Computed values

With HSE06 hybrid DFT, we obtain for In vacancy with 3 added H atoms near the amorphous Al2O3/amorphous In3GaZn2O8 interface (depth in a-In3GaZn2O8 = 2.3 Å, relative to interface 1) (remark: one site in one model; includes a wider rearrangement of the stack; not checked against measurements) a binding energy relative to 3 separated H interstitials 5.3 Å deep in amorphous In3GaZn2O8 (positive for binding), with the Fermi level at the a-In3GaZn2O8 VBM of -2.62 eV and a binding energy relative to 3 separated H interstitials 5.3 Å deep in amorphous In3GaZn2O8 (positive for binding), with the Fermi level at the a-In3GaZn2O8 CBM of 1.48 eV.